DFT results

TaMoC2 (space group P-6m2) by PET-OMAD-S (machine-learned potential) => Voigt–Reuss–Hill shear modulus 172.3 GPa, Hill-averaged Young's modulus 433.5 GPa, stiffness matrix element C11 500.0 GPa, stiffness matrix element C12 165.1 GPa, stiffness matrix element C13 177.6 GPa, stiffness matrix element C33 674.0 GPa
monoclinic CdPb₄S₄Se (space group #8) by PET-MAD-S 1.6 (machine-learned potential) => Voigt–Reuss–Hill shear modulus 23.89 GPa, Hill-averaged Young's modulus 62.18 GPa
trigonal GaIn₃S₂Se₂ (space group #156) by PET-OMat-S+D3(BJ) (machine-learned potential) => Voigt–Reuss–Hill shear modulus 15.86 GPa, Hill-averaged Young's modulus 40.51 GPa, stiffness matrix element C11 74.04 GPa, stiffness matrix element C12 23.61 GPa, stiffness matrix element C13 12.51 GPa, stiffness matrix element C33 41.80 GPa
Fe3W (space group Fm-3m) by EAM (force field) => Voigt–Reuss–Hill shear modulus 98.86 GPa, Hill-averaged Young's modulus 261.6 GPa, Γ-point frequency of the computational cell's topmost phonon branch 273.2 1/cm, alloy formation energy referenced to the Im-3m phases of tungsten and iron -44.12 meV/atom, Poisson's ratio (Hill) 0.323, longitudinal wave speed cL in a polycrystal 5.642 km s⁻¹
HfMoO5 (space group Pmc21) by MACE-MPA-0 (machine-learned potential) => Voigt–Reuss–Hill shear modulus 14.10 GPa, Hill-averaged Young's modulus 35.79 GPa, Γ-point frequency of the computational cell's topmost phonon branch 950.6 1/cm, Poisson's ratio (Hill) 0.270, longitudinal wave speed cL in a polycrystal 3.121 km s⁻¹, polycrystalline shear wave velocity 1.753 km s⁻¹
orthorhombic Mg₆SiSn₂ (space group #71) by PET-OMat-S (machine-learned potential) => Voigt–Reuss–Hill shear modulus 30.11 GPa, Hill-averaged Young's modulus 73.73 GPa, Γ-point frequency of the computational cell's topmost phonon branch 280.5 1/cm, Poisson's ratio (Hill) 0.225, longitudinal wave speed cL in a polycrystal 5.243 km s⁻¹, polycrystalline shear wave velocity 3.125 km s⁻¹
monoclinic zinc metastannate (ZnSnO₃) (space group #12) by rigid-ion Morse (force field) => Voigt–Reuss–Hill shear modulus 55.35 GPa, Hill-averaged Young's modulus 147.8 GPa
tetragonal Ag₂CoCu (space group #99) by EAM (force field) => Voigt–Reuss–Hill shear modulus 40.56 GPa, Hill-averaged Young's modulus 109.7 GPa, stiffness matrix element C11 182.2 GPa, stiffness matrix element C12 76.56 GPa, stiffness matrix element C13 113.1 GPa, stiffness matrix element C33 146.9 GPa
YScInN3 (space group P2/m) by DFT (PBEsol) => Voigt–Reuss–Hill shear modulus 108.4 GPa, Hill-averaged Young's modulus 271.9 GPa, Poisson's ratio (Hill) 0.254, longitudinal wave speed cL in a polycrystal 7.208 km s⁻¹, polycrystalline shear wave velocity 4.138 km s⁻¹, θD from the mean sound velocity 586.4 K
monoclinic Cu₅Ni₂ (space group #12) by MACE-MPA-0 (machine-learned potential) => Voigt–Reuss–Hill shear modulus 57.66 GPa, Hill-averaged Young's modulus 152.9 GPa
HfTiV2Si8 (space group Cm) by PET-OMat-S (machine-learned potential) => Voigt–Reuss–Hill shear modulus 85.94 GPa, Hill-averaged Young's modulus 214.5 GPa, Γ-point frequency of the computational cell's topmost phonon branch 447.6 1/cm, E_mix (ref. TiVSi₄ and HfVSi₄, both Amm2) 10.81 meV/atom
Ga2TeSe (space group P3m1) by PBE+D3(BJ) => Voigt–Reuss–Hill shear modulus 18.17 GPa, Hill-averaged Young's modulus 45.21 GPa, stiffness matrix element C11 79.16 GPa, stiffness matrix element C12 21.01 GPa, stiffness matrix element C13 13.16 GPa
monoclinic Ge₂MgO₆Zn (space group #15) by MACE-MPA-0 (machine-learned potential) => Voigt–Reuss–Hill shear modulus 40.08 GPa, Hill-averaged Young's modulus 100.4 GPa, Γ-point frequency of the computational cell's topmost phonon branch 794.7 1/cm, E_mix (ref. MgGeO₃ and ZnGeO₃, both C2/c) -3.047 meV/atom, Poisson's ratio (Hill) 0.252, longitudinal wave speed cL in a polycrystal 5.154 km s⁻¹
Pb6Se2STe3 (space group Cm) by PET-MAD-S 1.6 (machine-learned potential) => Voigt–Reuss–Hill shear modulus 21.84 GPa, Hill-averaged Young's modulus 55.98 GPa, Γ-point frequency of the computational cell's topmost phonon branch 168.2 1/cm, E_mix (ref. Pb₂SeTe and Pb₂STe, both Cm) -0.736 meV/atom, Poisson's ratio (Hill) 0.281, longitudinal wave speed cL in a polycrystal 3.015 km s⁻¹
rhombohedral C₂SiW (space group #160) by SevenNet-l3i5 (machine-learned potential) => Voigt–Reuss–Hill shear modulus 76.78 GPa, Hill-averaged Young's modulus 209.7 GPa, stiffness matrix element C11 393.0 GPa, stiffness matrix element C12 159.8 GPa, stiffness matrix element C13 204.4 GPa, stiffness matrix element C33 421.6 GPa
cubic CCr₆Cu₂N (space group #225) by DFT (PBEsol) => Voigt–Reuss–Hill shear modulus 101.1 GPa, Hill-averaged Young's modulus 268.6 GPa, Γ-point frequency of the computational cell's topmost phonon branch 807.0 1/cm, Poisson's ratio (Hill) 0.329, longitudinal wave speed cL in a polycrystal 7.378 km s⁻¹, polycrystalline shear wave velocity 3.727 km s⁻¹
Ti2HfCN2 (space group Imm2) by PET-MAD-S 1.6 (machine-learned potential) => Voigt–Reuss–Hill shear modulus 160.3 GPa, Hill-averaged Young's modulus 394.4 GPa, Poisson's ratio (Hill) 0.230, longitudinal wave speed cL in a polycrystal 7.451 km s⁻¹, polycrystalline shear wave velocity 4.410 km s⁻¹, θD from the mean sound velocity 663.1 K
zinc-blende cadmium telluride by revPBE+D3(BJ) => Voigt–Reuss–Hill shear modulus 12.56 GPa, Hill-averaged Young's modulus 34.36 GPa, stiffness matrix element C11 52.85 GPa, stiffness matrix element C12 38.84 GPa, stiffness matrix element C44 18.55 GPa, Poisson's ratio (Hill) 0.368; vs lab value: shear modulus = 14.2 GPa, Young's modulus = 36.5 GPa (polycrystal, 298 K, hot-pressed Irtran), C11 = 53.5 GPa (cubic), C12 = 36.9 GPa (300 K), C44 = 20.4 GPa (cubic), Poisson's ratio = 0.4
SiCO4 (space group Cc) by MACE-MPA-0 (machine-learned potential) => Voigt–Reuss–Hill shear modulus 48.89 GPa, Hill-averaged Young's modulus 116.0 GPa
orthorhombic O₈SiSn₃ (space group #71) by MACE-MPA-0+D3(BJ) (machine-learned potential) => Voigt–Reuss–Hill shear modulus 89.09 GPa, Hill-averaged Young's modulus 232.9 GPa, Γ-point frequency of the computational cell's topmost phonon branch 792.9 1/cm, E_mix (ref. SnO₂ and SiO₂, both P42/mnm) 82.56 meV/atom, Poisson's ratio (Hill) 0.307, longitudinal wave speed cL in a polycrystal 7.105 km s⁻¹
monoclinic FePtSi₂ (space group #4) by DFT (PBEsol) (remark: doubtful) => Voigt–Reuss–Hill shear modulus 76.24 GPa, Hill-averaged Young's modulus 206.3 GPa, Poisson's ratio (Hill) 0.353, longitudinal wave speed cL in a polycrystal 5.692 km s⁻¹, polycrystalline shear wave velocity 2.714 km s⁻¹, θD from the mean sound velocity 393.5 K
tetragonal K₄SSe (space group #123) by DFT-LDA => Voigt–Reuss–Hill shear modulus 9.87 GPa, Hill-averaged Young's modulus 25.76 GPa, Poisson's ratio (Hill) 0.305, longitudinal wave speed cL in a polycrystal 3.954 km s⁻¹, polycrystalline shear wave velocity 2.096 km s⁻¹, θD from the mean sound velocity 217.6 K
Li4AgCl3Br2 (space group Immm) by PET-MAD-S 1.6 (machine-learned potential) => Voigt–Reuss–Hill shear modulus 14.46 GPa, Hill-averaged Young's modulus 37.96 GPa, Γ-point frequency of the computational cell's topmost phonon branch 337.1 1/cm, Poisson's ratio (Hill) 0.313, longitudinal wave speed cL in a polycrystal 3.934 km s⁻¹, polycrystalline shear wave velocity 2.053 km s⁻¹
In3AlSb3P (space group Pmm2) by MACE-MPA-0 (machine-learned potential) => Voigt–Reuss–Hill shear modulus 20.38 GPa, Hill-averaged Young's modulus 53.38 GPa, Γ-point frequency of the computational cell's topmost phonon branch 326.8 1/cm, E_mix (ref. In₃AlP₄ and In₃AlSb₄, both Pmm2) 25.83 meV/atom